Calculations on SiIOCH3(a) → SiOCH3(a) + I(a) on the Si-terminated (10-12) face of NbSi2 with harmonic transition-state theory on optB88-vdW//rev-vdW-DF2 (remark: the same calculation in rev-vdW-DF2 missed its lab check on barriers) yield a log10 of the backward rate constant in s⁻¹ (300 °C, per site at unit coverages) of 4.9.
Calculations on breakdown of CH3C(C)NC already adsorbed on Al/Co-terminated CoAl(110) into CH3CC* and CN* with harmonic transition-state theory on optB88-vdW//rev-vdW-DF2 (remark: the same calculation in rev-vdW-DF2 missed its lab check on barriers) yield a log10 of the backward rate constant in s⁻¹ (300 °C, per site at unit coverages) of 3.6.
With harmonic transition-state theory on RPBE//rev-vdW-DF2, we obtain for the reaction Cl2* → 2 Cl* on Si-terminated C49-TiSi2(021) (axes a < c < b) (remark: no saddle, as the path falls straight to the products; a reactant or product has no intact minimum) a log10 of the backward rate constant in s⁻¹ (300 °C, per site at unit coverages) of -19.3.
With harmonic transition-state theory on optB88-vdW//rev-vdW-DF2, we obtain for the reaction SiI2N(CH3)2* → SiIN(CH3)2* + I* on Si-terminated TaSi2(10-12) (remark: the same calculation in rev-vdW-DF2 missed its lab check on barriers; the surface itself rearranges) a log10 of the backward rate constant in s⁻¹ (300 °C, per site at unit coverages) of 4.5.
With harmonic transition-state theory on RPBE//rev-vdW-DF2, we obtain for the dissociation of adsorbed SiF3CH3 into adsorbed SiF2CH3 and F on W(110) (remark: DFT didn't follow the whole path) a log10 of the backward rate constant in s⁻¹ (300 °C, per site at unit coverages) of 4.8 and a log10 of the reaction probability per collision from the gas (300 °C) of -11.5.
With harmonic transition-state theory on optB88-vdW//rev-vdW-DF2, we obtain for the dissociation of adsorbed AlHF2 into adsorbed AlF2 and H on Ir(111) (remark: the same calculation in rev-vdW-DF2 missed its lab check on barriers; no saddle was found on the path) a log10 of the backward rate constant in s⁻¹ (300 °C, per site at unit coverages) of 12.6 and a log10 of the reaction probability per collision from the gas (300 °C) of 0.0.
Calculations on SiH2Cl2(a) → SiHCl2(a) + H(a) on the Si-terminated (111) face of NiSi2 with harmonic transition-state theory on RPBE//rev-vdW-DF2 yield a log10 of the backward rate constant in s⁻¹ (300 °C, per site at unit coverages) of 2.6 and a log10 of the reaction probability per collision from the gas (300 °C) of -10.3.
Calculations on the surface reaction SiBr2Cl2(a) → SiBrCl2(a) + Br(a) on the Si termination of hexagonal MoSi2(10-11) with harmonic transition-state theory on RPBE//rev-vdW-DF2 (remark: the surface itself rearranges) yield a log10 of the backward rate constant in s⁻¹ (300 °C, per site at unit coverages) of 0.5 and a log10 of the reaction probability per collision from the gas (300 °C) of -15.1.
With harmonic transition-state theory on RPBE//rev-vdW-DF2, we obtain for the reaction Ru(acac)2(CO)2* → Ru(acac)(CO)2* + acac* on Ru(10-15) (acac: acetylacetonate) (remark: DFT didn't follow the whole path) a log10 of the backward rate constant in s⁻¹ (300 °C, per site at unit coverages) of -16.4 and a log10 of the reaction probability per collision from the gas (300 °C) of -10.5.
Calculations on AlH(CH3)2F* + RhF5* → Rh(CH3)F5* + AlH(CH3)F* on RhAl(110) (Al/Rh termination) with harmonic transition-state theory on RPBE//rev-vdW-DF2 (remark: only an estimate, as no saddle converged) yield a log10 of the backward rate constant in s⁻¹ (300 °C, per site at unit coverages) of 4.5.
Calculations on the reaction Mo(NH3)Br3* → Mo(HBr)(NH2)Br2* on Mo/N-terminated β-Mo2N(001) with harmonic transition-state theory on r2SCAN+rVV10//rev-vdW-DF2 (remark: the same calculation in rev-vdW-DF2 missed its lab check on barriers; the barrier may be far too high, as the path may not begin at the reactant's lowest pose; only an estimate, as no saddle converged) yield a log10 of the backward rate constant in s⁻¹ (300 °C) of 12.3.
With harmonic transition-state theory on RPBE//rev-vdW-DF2, we obtain for the reaction Zn(acac)* → Zn* + acac* on Mo(110) (acac: acetylacetonate) (remark: no saddle, as the path falls straight to the products; a reactant or product has no intact minimum) a log10 of the backward rate constant in s⁻¹ (300 °C, per site at unit coverages) of 8.9.
Calculations on the reaction Ni(iPr-dad)2* → Ni(CH3CH(CH3)NCHCHNC(CH3)CH3)(iPr-dad)* + H* on Ni/Si-terminated NiSi(111) precovered with 13.0 Si per nm² (1.54 nm² cell, iPr-dad: 1,4-diisopropyl-1,4-diazabutadiene) with harmonic transition-state theory on r2SCAN+rVV10//rev-vdW-DF2 (remark: the same calculation in rev-vdW-DF2 missed its lab check on clean surfaces' barriers; the surface itself rearranges; the search may have missed a lower arrangement of the layer) yield a log10 of the backward rate constant in s⁻¹ (300 °C, per site at unit coverages) of -6.9.
Calculations on the splitting of MoO(OH)Cl2* into MoOCl2* and OH* on the Mo5Si3(110) surface with silicon as the outermost layer with harmonic transition-state theory on optB88-vdW//rev-vdW-DF2 (remark: the same calculation in rev-vdW-DF2 missed its lab check on barriers; the barrier may be far too high, as the path may not begin at the reactant's lowest pose; no saddle, as the path falls straight to the products) yield a log10 of the backward rate constant in s⁻¹ (300 °C, per site at unit coverages) of 7.4.
With harmonic transition-state theory on r2SCAN+rVV10//rev-vdW-DF2, we obtain for the reaction AlI2* + CuCl* → AlClI2* + Cu* on Al-terminated θ-CuAl2(001) (remark: the same calculation in rev-vdW-DF2 missed its lab check on barriers; the surface itself rearranges) a log10 of the backward rate constant in s⁻¹ (300 °C, per site at unit coverages) of 9.9.
Calculations on the reaction CH3C* → CH3* + C* on the Si-terminated tetragonal WSi2(112) surface with harmonic transition-state theory on rev-vdW-DF2 (remark: this method missed its lab check on barriers; the surface itself rearranges) yield a log10 of the backward rate constant in s⁻¹ (300 °C, per site at unit coverages) of -3.9.
Calculations on the reaction Pt(cyclo[CH2CH2CHCHCH2CHCHCH])* → Pt* + cyclo[CH2CH2CHCHCH2CHCHCH]* on Si-terminated PtSi(011) (axes b < a < c) with harmonic transition-state theory on optB88-vdW//rev-vdW-DF2 (remark: the same calculation in rev-vdW-DF2 missed its lab check on barriers; the surface itself rearranges; a much lower path may exist; no saddle, and the path may rise further) yield a log10 of the backward rate constant in s⁻¹ (300 °C, per site at unit coverages) of 9.3.
With harmonic transition-state theory on rev-vdW-DF2, we obtain for ZnCl2(ads) → ZnCl(ads) + Cl(ads) on Rh(111) at a Zn precoverage of 11.9 nm⁻² (lateral cell area: 1.01 nm²) (remark: this method missed its lab check on clean surfaces' barriers; the surface itself rearranges; the layer rearranges into a higher form than its reference, and a lower one may exist) a log10 of the backward rate constant in s⁻¹ (300 °C, per site at unit coverages) of 11.4.
Calculations on the reaction SiH2Cl2* → SiH2Cl* + Cl* on Co/Si-terminated CoSi(100) precovered with 8.5 Cl per nm² (1.17 nm² cell) with harmonic transition-state theory on optB88-vdW//rev-vdW-DF2 (remark: the same calculation in rev-vdW-DF2 missed its lab check on clean surfaces' barriers; the surface itself rearranges; the layer rearranges into a higher form than its reference, and a lower one may exist) yield a log10 of the backward rate constant in s⁻¹ (300 °C, per site at unit coverages) of 0.0.
Calculations on SiH2SiH2* → 2 SiH2* on the Ru/Si-terminated (110) surface of CsCl-type RuSi with harmonic transition-state theory on optB88-vdW//rev-vdW-DF2 (remark: the same calculation in rev-vdW-DF2 missed its lab check on barriers) yield a log10 of the backward rate constant in s⁻¹ (300 °C, per site at unit coverages) of 7.2.
With harmonic transition-state theory on r2SCAN+rVV10//rev-vdW-DF2, we obtain for the reaction Ti(NH)F3* → Ti(HF)NF2* on N/Ti-terminated TiN(100) (remark: the same calculation in rev-vdW-DF2 missed its lab check on barriers; a bond is so stretched that an adsorbate may be little more than its pieces) a log10 of the backward rate constant in s⁻¹ (300 °C) of 11.7.
Calculations on the reaction AlClI3* → AlClI2* + I* on Al-terminated Al3Ta(110) with harmonic transition-state theory on r2SCAN+rVV10//rev-vdW-DF2 (remark: the same calculation in rev-vdW-DF2 missed its lab check on barriers) yield a log10 of the backward rate constant in s⁻¹ (300 °C, per site at unit coverages) of 4.7.
With harmonic transition-state theory on rev-vdW-DF2, we obtain for the dissociation of cyclo[CH(SiH3)CHCHCHCH]* into cyclo[CH(SiH2)CHCHCHCH]* and H* on the Si-terminated (011) surface of MnP-type RhSi (axes b < a < c) (remark: this method missed its lab check on barriers; the barrier may be too low, as DFT didn't follow the whole path; it probably has a faster way to split) a log10 of the backward rate constant in s⁻¹ (300 °C, per site at unit coverages) of 3.6 and a log10 of the reaction probability per collision from the gas (300 °C) of 0.0.
With harmonic transition-state theory on rev-vdW-DF2, we obtain for the reaction star-C4* → CCC* + C* on Si-terminated CoSi2(111) (star-C4: three bare carbon atoms around a fourth) (remark: this method missed its lab check on barriers; the surface itself rearranges; a lower minimum than the products' lies just after the saddle) a log10 of the backward rate constant in s⁻¹ (300 °C, per site at unit coverages) of 3.7.